Calculated properties

PBE0-D3(BJ) run on gaseous Ge(nBu)Cl3 finished: d_Ge-C (central atom-ligand bond) = 1.929 angstrom, d_Ge-Cl (central atom-ligand bond) = 2.138 angstrom, q(Ge) of the central atom, IAO = 1.04 e, net Bader charge on the Ge center = 1.84 e
HSE run on carbon (C) (Fd-3m, cubic), gadolinium substitutional, net charge -1 e (remark: from a small supercell, whose images affect the defect strongly) finished: Gd–C distance to the 4 nearest C neighbors = 1.98 angstrom, Gd–C bond-stretching force constant (4 nearest C neighbours) = 31.7 eV/Å²
ωB97M-V//ωB97X-D3(BJ) run on bond cleavage in gaseous MoBr2(CO)2⁻ yielding MoBr(CO)2⁻ and a neutral Br atom (remark: not checked against measurements) finished: ΔE_diss(0 K) = 3.86 eV
r²SCAN+rVV10//rev-vdW-DF2 run on the reaction CHCCC* → CHC* + C2* on Al-terminated Al3Ta(110) (remark: not checked against measurements) finished: ΔE_r (each adsorbed species calculated separately) = 0.61 eV
PBEsol ΔSCF on r²SCAN+rVV10 geometries run on clean (10-10)-oriented GaN surface, O atom (in C5H7O2; bonded to C, and to Ga of the surface; one of 2 alike) of reacted acetylacetone (enol) (split into C5H7O2 (on Ga) and H (on N)), adsorption density 1.01 nm⁻² (remark: not checked against measurements; other products may be lower) finished: O 1s binding energy shift relative to O bonded to C in gas-phase acetylacetone = -0.59 eV
r²SCAN+rVV10 run on amorphous SiO2 film surface with an areal OH density of 4.1/nm², reaction Ru(tmm)(CO)3 → Ru(tmm)(CO)2* + CO (Ru(tmm)(CO)3 = tricarbonyl(trimethylenemethane)ruthenium) at a full inhibitor layer of pivalic acid (bound by tBuCOOH + OH* → C5H9O2* + H2O; 2.8 per nm²), less one molecule per cell,, A = 1.45 nm² per cell (remark: not checked against measurements; one patch of a glass that a learned potential made; the slab has a lower form) finished: TS energy relative to separated reactants = 1.18 eV, barrier height measured from the adsorbed state = 1.90 eV, shift of the transition-state energy by the inhibitor, inhibited less uninhibited surface, each at its best site = 0.15 eV, ΔE_rxn (separated reactants → adsorbed products) = 0.77 eV, energy of the separated products relative to the separated reactants = 1.08 eV
PBEsol on HSE06 geometries run on zinc-blende indium phosphide, indium vacancy, charge 0, spin 1/2, about Cs symmetry, nucleus: In with 3 P at 2.59 to 2.60 Å, with the most spin (remark: a lower, rearranged state exists; the state is in doubt) finished: Voronoi spin population of the atom = 0.295 electrons
r²SCAN+SOC run on SrSn4 (Cmcm), r2SCAN structure, axes a < c < b finished: mean Fermi velocity v_F = 8.25 ×10⁵ m/s